{"compound": "(101) surface of α-cristobalite SiO₂ with 4.9 Q³ silanols/nm²", "system": "band of the skeletal bend at CH bonded to two C and Ru (mixed with the antisymmetric Ru-C stretch of CH bonded to two C and Ru; the lower in wavenumber of 2 such; one mode per cell) at the reacting site before the step O-Ru(EtCp)* + N2H4 → O-Ru(NHNH2)* + EtCpH (earlier: Ru(EtCp)(dmpd) binds at O-H and loses dmpd as Hdmpd; dmpd = 2,4-dimethylpentadienyl), 1.6 nm² cell", "method": "GGA-PBEsol", "remark": "not checked against measurements; another conformer than in r2SCAN+rVV10; rough, from few k-points", "in-plane IR intensity per cell (x + y) [km/mol]": 0.1}